Simulation summary

| compound | space group | theory | K_0 [GPa] |
|---|---|---|---|
| wolframite-type GaTaO4 | P2/c | r²SCAN | 224 |
| Nb2CH | R-3m | r²SCAN | 240 |
| MgNi | Fd-3m | r²SCAN | 83 |
| TlAgI2 | I4/mcm | r2SCAN+rVV10 | 25 |